{"formula": "O vacancy with added H and F near the interface of orthorhombic Hf0.5Zr0.5O2(100) on amorphous SiO2", "case": "0.7 Å into the orthorhombic Hf0.5Zr0.5O2 from interface 1", "xc": "DFT-HSE06", "remark": "one site in one model; this method missed its lab check", "isotropic hyperfine coupling constant A_iso of the 91Zr nucleus with the most spin density, charge state +1 [MHz]": 54.9}